{"formula": "amorphous HfO2 with 6.7 OH per 100 Å² of surface", "case": "reaction [C2H5O]* + Hf(NEtMe)4 → NEtMe* + [C2H5O]Hf(NEtMe)3 (Hf(NEtMe)4 = tetrakis(ethylmethylamido)hafnium) at a full inhibitor layer of ethanol (bound by EtOH + OH* → C2H5O* + H2O; 5.9 per nm²), lateral cell area: 1.19 nm²", "xc": "r2SCAN+rVV10", "remark": "not checked against measurements; from a constrained structure, not a true saddle; one patch of a glass that a learned potential made", "transition-state level, with the zero of energy at the separated reactants [eV]": 1.95}
{"formula": "pristine W(110)", "case": "reaction [C6H5O]* + MoCl5 → Cl* + [C6H5O]MoCl4* at a full inhibitor layer of phenol (bound by phenol → C6H5O* + ½ H2; 2.7 per nm²), lateral cell area: 1.48 nm²", "xc": "rev-vdW-DF2//r2SCAN+rVV10", "remark": "not checked against measurements", "transition-state level, with the zero of energy at the separated reactants [eV]": -1.64, "reaction energy from the separated reactants to the adsorbed products [eV]": -3.10}